DFT results

Q: What does r²SCAN+D3(BJ) give for Sb₄Te₃ [R-3m] (under biaxial strain of -2.25% in the (0001) plane, other dimensions fixed)?
A: The ΔE vs. the undeformed cell is 11.39 meV/atom and the mean in-plane stress (negative in compression) is -2.616 GPa.

Q: What does PET-OMat-S (machine-learned potential) give for Fe₂O₉RuSr₃ [P-3m1] (-0.5% (11-20) biaxial strain)?
A: The ΔE vs. the undeformed cell is 0.474 meV/atom and the mean in-plane stress (negative in compression) is -1.251 GPa.

Task: estimate the PET-OMat-S (machine-learned potential) result for Pb₂SnSrTe₄ [P4/mmm] (+0.75% shear, axes [110] and [001]).
Answer: ΔE vs. the undeformed cell 0.059 meV/atom and shear stress τ 0.074 GPa

Q: What does CHGNet 0.3.0 (machine-learned potential) give for Pb2CrWO6 [Fm-3m] (+1.6% uniaxial strain along [110])?
A: The ΔE vs. the undeformed cell is -3.575 meV/atom and the uniaxial stress σ (positive in tension) is 0.170 GPa.

Q: What does PBEsol give for CdPb₂S₂Se₂Sn [Pm] (-0.8% (100) biaxial strain)?
A: The ΔE vs. the undeformed cell is 0.856 meV/atom and the mean in-plane stress (negative in compression) is -0.639 GPa.

Task: estimate the r²SCAN result for Y4Hf3 [I4/mmm] (+2% biaxial strain in the (001) plane).
Answer: ΔE vs. the undeformed cell 4.254 meV/atom and mean in-plane stress (negative in compression) 1.009 GPa

Q: What does r²SCAN+D3(BJ) give for O₄Ru [C2/c] (under biaxial strain of +2% in the (001) plane, other dimensions fixed)?
A: The ΔE vs. the undeformed cell is 0.657 meV/atom and the mean in-plane stress (negative in compression) is 0.684 GPa.

Task: estimate the r²SCAN result for Ag5FCl4 [I4/mmm] (+1.2% biaxial strain in the (001) plane).
Answer: ΔE vs. the undeformed cell 0.770 meV/atom and mean in-plane stress (negative in compression) 0.583 GPa

Task: estimate the PET-OMat-S (machine-learned potential) result for orthorhombic O₃PbZr (under biaxial strain of +3% in the (001) plane, other dimensions fixed).
Answer: ΔE vs. the undeformed cell 13.75 meV/atom and mean in-plane stress (negative in compression) 4.071 GPa

Task: estimate the PBEsol result for rock-salt GaN [Fm-3m] (-0.75% (110) biaxial strain).
Answer: ΔE vs. the undeformed cell 1.807 meV/atom and mean in-plane stress (negative in compression) -4.143 GPa

Q: What does MEAM (force field) give for Cu3Au-type Pt₃Ti (-2% strain applied along the [110] axis)?
A: The ΔE vs. the undeformed cell is 4.824 meV/atom and the uniaxial stress σ (positive in tension) is -5.221 GPa.

Task: estimate the PET-MAD-S 1.6 (machine-learned potential) result for CuMgRuZn [Pmmm] (+1.2% (001) biaxial strain).
Answer: ΔE vs. the undeformed cell 2.757 meV/atom and mean in-plane stress (negative in compression) 2.631 GPa

Q: What does PET-OMat-S (machine-learned potential) give for Sn3Ge3Se5Te [P4mm] (+1.6% biaxial strain in the (001) plane, other dimensions held)?
A: The ΔE vs. the undeformed cell is 5.095 meV/atom and the mean in-plane stress (negative in compression) is 1.834 GPa.

Q: What does HSE06+D3 give for ordered TiI₂.₅Br₀.₅ [Amm2] (under biaxial strain of +3% in the (001) plane, other dimensions fixed) (remark: doubtful: two programs disagree under rev-vdW-DF2)?
A: The ΔE vs. the undeformed cell is 5.915 meV/atom.

Q: What does PBEsol give for Pb₄S₅Sn [R-3m] (+4.5% shear, axes [11-20] and [1-100])?
A: The ΔE vs. the undeformed cell is 5.653 meV/atom and the shear stress τ is 1.586 GPa.

Q: What does MACE-MPA-0 (machine-learned potential) give for Mg3Sn3Se2Te4 [C2/m] (+3% uniaxial strain along [001], other dimensions held)?
A: The ΔE vs. the undeformed cell is 4.125 meV/atom and the uniaxial stress σ (positive in tension) is 1.412 GPa.